Calculated properties

Q: What does HSE06-D3(BJ)//r2SCAN+rVV10 give for the etch step (*Si)(*SiH)2SiI + HI(g) → (*SiH)2SiI2 + *SiH (HI breaking the Si-Si back bond) on H-Si(110) surface with each top Si atom singly terminated (1.25 nm² slab model) (remark: its k-points omit Γ, so the gap may be too wide)?
A: The calculated gap of the thin slab with its surface states (before the step) is 2.50 eV, the highest occupied level of the slab (before the step, relative to vacuum) is -5.71 eV, the lowest unoccupied level of the slab (before the step, relative to vacuum) is -3.20 eV, the calculated gap of the thin slab with its surface states (at the transition state) is 1.40 eV and the calculated gap of the thin slab with its surface states (with the products adsorbed) is 2.52 eV.